Computed values

formula & symmetry & case & experimental value & theory & result \\
\hline
tungstia (WO$_3$) & P6cc, hexagonal & - & WO3 (P21/c): smallest direct gap = 3.5 eV (direct optical gap, photoelectrochemical) & HSE06 & theoretical E$_g$^dir 3.06 eV \\
Bi$_2$W$_2$O$_9$ & Pbcn, orthorhombic & - & - & HSE06 (on a learned potential's structures, which DFT didn't relax again where its forces were small, with any size correction from that potential's own relaxations, and in HSE06's lattice) & HSE06 migration barrier of interstitial Cu along the lowest-energy path 0.75 eV \\
Zr$_3$TiC$_4$ & R$\bar{3}$m, rhombohedral & - & - & r2SCAN & total magnetic moment per atom 0.00 μB/atom \\
lithium aluminium oxide (LiAlO$_2$) & Pmmn, orthorhombic & - & LiAlO2 (phase not stated): density = 2.554 g/cm³ & r2SCAN & ρ$_{calc}$ 3.42 g/cm^3; E$_{compound}$ − E$_{competing}$ phases 30 meV/atom; energy of cohesion 5.65 eV per atom \\
Zr9C2N4 & P-3c1 & - & - & r2SCAN & average volume per atom 14.8 Å^3/atom \\
NiTa2O6 & P42/mnm & - & - & HSE06 & theoretical E$_g$^dir 4.51 eV \\
vanadium(IV) oxide(B) & C2/m, monoclinic & - & VO2 (alpha, monoclinic, P21/c): formation enthalpy = -717.6 kJ/mol, or -2.479 eV/atom (298 K) & r2SCAN & ΔE$_f$ -2.64 eV per atom \\
alphaII-oxovanadium(V) phosphate & - & - & VO(PO4) (phase not stated): formation enthalpy = -2.4556 eV/atom (298 K) & r2SCAN & ΔE$_f$ -2.43 eV per atom \\
TaMoN$_2$ & P$\bar{6}$m2, hexagonal & (10$\bar{1}$0) face & - & r2SCAN & surface energy σ 2.01 J/m² \\
rock-salt VC & Fm-3m & (100) surface & VC (Fm-3m): mean surface energy = 1.35 J/m² & r2SCAN & surface energy σ 1.34 J/m² \\
Y2Os3Ir & R-3m & (0001) surface & - & r2SCAN & work function Φ 2.69 eV \\
Li$_6$AlTa$_{24}$Se$_{49}$ & Cm, monoclinic & - & - & r2SCAN+rVV10 & ρ$_{calc}$ 6.74 g/cm^3; E$_{compound}$ − E$_{competing}$ phases 50 meV/atom; energy of cohesion 5.29 eV per atom; density of states at the Fermi level 0.35 per eV per atom \\